Within PBE+D3, MgHgI4 (space group P-4m2) is found to have an elastic stiffness constant C33 of 16.20 GPa, an elastic stiffness constant C44 of 6.41 GPa and a ν_H of 0.340.
Within GFN1-xTB (tight binding), MoW2SnS8 (space group P3m1) (remark: doubtful: it relaxed to a cell whose proportions differ from the given one's by over 8%) is found to have an elastic stiffness constant C33 of 101.3 GPa, an elastic stiffness constant C44 of 4.26 GPa and a ν_H of 0.332.
Within r²SCAN, GaInTe3 (space group R32) is found to have an elastic stiffness constant C33 of 78.49 GPa, an elastic stiffness constant C44 of 4.08 GPa, a ν_H of 0.420, a longitudinal sound speed in the polycrystalline material of 3.143 km s⁻¹, a transverse acoustic velocity v_T in polycrystalline form of 1.170 km s⁻¹ and an elastic-constant Debye temperature T_D of 126.8 K.
ordered In0.5Ga0.5N (space group P3m1) was studied in LDA, where its elastic stiffness constant C33 equals 331.8 GPa, its elastic stiffness constant C44 equals 62.74 GPa, its ν_H equals 0.303, its Vickers hardness (empirical model) equals 11.37 GPa, its longitudinal sound speed in the polycrystalline material equals 6.282 km s⁻¹ and its transverse acoustic velocity v_T in polycrystalline form equals 3.339 km s⁻¹.
Janus SnSSe (space group P3m1) was studied in PBE+D3(BJ), where its elastic stiffness constant C33 equals 31.10 GPa and its elastic stiffness constant C44 equals 10.88 GPa.
Within LDA, hexagonal Na3Sb (space group P63/mmc) is found to have an elastic stiffness constant C33 of 54.19 GPa, an elastic stiffness constant C44 of 9.58 GPa, a ν_H of 0.241, a longitudinal sound speed in the polycrystalline material of 3.831 km s⁻¹, a transverse acoustic velocity v_T in polycrystalline form of 2.239 km s⁻¹ and an elastic-constant Debye temperature T_D of 245.2 K.
ordered Si0.5Ge0.5 (space group R-3m) was studied in optB88-vdW, where its elastic stiffness constant C33 equals 159.8 GPa and its elastic stiffness constant C44 equals 49.88 GPa.
Within r²SCAN+D3(BJ), Zn2CdSe3 (space group P3m1) is found to have an elastic stiffness constant C33 of 115.7 GPa, an elastic stiffness constant C44 of 19.55 GPa, a ν_H of 0.333, a longitudinal sound speed in the polycrystalline material of 4.116 km s⁻¹, a transverse acoustic velocity v_T in polycrystalline form of 2.060 km s⁻¹ and an elastic-constant Debye temperature T_D of 238.1 K.
Within r²SCAN, 2H-CuGaO2 (space group P63/mmc) is found to have an elastic stiffness constant C33 of 516.3 GPa, an elastic stiffness constant C44 of 32.52 GPa, a ν_H of 0.331, a longitudinal sound speed in the polycrystalline material of 6.466 km s⁻¹, a transverse acoustic velocity v_T in polycrystalline form of 3.248 km s⁻¹ and an elastic-constant Debye temperature T_D of 489.3 K.
TiO2 (space group P3221) was studied in PBEsol, where its elastic stiffness constant C33 equals 72.99 GPa, its elastic stiffness constant C44 equals 8.00 GPa, its ν_H equals 0.380, its longitudinal sound speed in the polycrystalline material equals 5.475 km s⁻¹, its transverse acoustic velocity v_T in polycrystalline form equals 2.409 km s⁻¹ and its elastic-constant Debye temperature T_D equals 300.2 K. In experiments on TiO2 (phase not stated), the transverse speed of sound is 5.15 km/s (isotropic average). In experiments on TiO2 (rutile, P42/mnm), the Poisson's ratio is 0.28, the longitudinal speed of sound is 9.21 km/s (isotropic polycrystalline average) and the Debye temperature is 760 K.
Within PBE, ordered Cd0.75Zn0.25S0.75Se0.25 (space group P3m1) is found to have an elastic stiffness constant C33 of 94.98 GPa, an elastic stiffness constant C44 of 16.05 GPa, a ν_H of 0.345, a longitudinal sound speed in the polycrystalline material of 4.104 km s⁻¹, a transverse acoustic velocity v_T in polycrystalline form of 1.998 km s⁻¹ and an elastic-constant Debye temperature T_D of 227.1 K.
BN (space group P-6m2) was studied in GFN1-xTB (tight binding), where its elastic stiffness constant C33 equals 9.89 GPa and its elastic stiffness constant C44 equals 0.40 GPa.
ordered Sc0.5Al0.5N (space group P3m1) was studied in PBE, where its elastic stiffness constant C33 equals 196.5 GPa, its elastic stiffness constant C44 equals 67.29 GPa, its ν_H equals 0.318, its longitudinal sound speed in the polycrystalline material equals 8.599 km s⁻¹, its transverse acoustic velocity v_T in polycrystalline form equals 4.442 km s⁻¹ and its elastic-constant Debye temperature T_D equals 636.5 K.
SnBaP2O8 (space group P-3m1) was studied in PBEsol, where its elastic stiffness constant C33 equals 88.25 GPa and its elastic stiffness constant C44 equals 36.99 GPa.
Within PBEsol, paraelectric NbLiO3 is found to have an elastic stiffness constant C33 of 267.8 GPa and an elastic stiffness constant C44 of 101.2 GPa.
Th2Cu (space group I4/mcm) was studied in PBEsol, where its elastic stiffness constant C33 equals 116.0 GPa, its elastic stiffness constant C44 equals 38.30 GPa, its ν_H equals 0.320, its longitudinal sound speed in the polycrystalline material equals 3.259 km s⁻¹, its transverse acoustic velocity v_T in polycrystalline form equals 1.676 km s⁻¹ and its elastic-constant Debye temperature T_D equals 192.8 K.